First-principles data

r²SCAN+rVV10 gives Rh4SiAs (space group R-3m) (remark: doubtful: it includes the strain energy of another functional's geometry) a heat of formation of -0.62 eV atom⁻¹.

DFT-HSE06 predicts that 2H-SiC (space group P63mc) has a theoretical direct band gap of 5.074 eV. As measured, SiC (3C, F-43m) has a smallest direct gap of 6.0 eV (298 K).

rSCAN gives LaFe3B4O12 (space group R32) (+1.5% equibiaxial strain in (0001), other strain components zero) (remark: not the ground state) a highest spin magnetic moment among all atomic sites of 4.186 Bohr magnetons.

DFT-PBE predicts that ordered Sr0.5Ca0.5O (space group R-3m) (pressurized to 2 GPa) has a volumetric change of -2.026 %.

DFT-r2SCAN predicts that ScInO3 (space group R32) has a C13 of 123.0 GPa, a C33 of 249.0 GPa, a C44 of 75.76 GPa, a Hill-averaged Poisson ratio of 0.319, a longitudinal sound velocity v_l (polycrystalline) of 7.104 km/s and a S-wave velocity of the polycrystalline material of 3.660 km/s.

revPBE+D3 predicts that Sb (space group Pm-3m) has a theoretical energy gap of 0.00 eV. Experiment gives Sb (amorphous) a band gap of 0.1 eV.

GW (G0W0@PBE) predicts that KMgP (space group P4/nmm) has a theoretical energy gap of 2.34 eV.

MACE-MPA-0 (machine-learned potential) gives FeMoPBi (space group P3m1) (+1.12% shear strain between [0001] and [1-100]) a strain-induced change in total energy of 0.218 meV atom⁻¹ and a shear stress of 0.375 GPa.